Calculated properties

the 180° domain wall on (110) in tetragonal PbTiO3, held at its room-temperature lattice | r²SCAN+rVV10 | average bond length of Pb in the domain interior 2.653 Å | average bond length of Ti in the domain interior 2.010 Å | lav(Pb), domain wall 2.832 Å | lav(Ti), domain wall 2.005 Å | average Pb bond length at the saddle point of domain-wall motion 2.809 Å | average Ti bond length at the saddle point of domain-wall motion 2.003 Å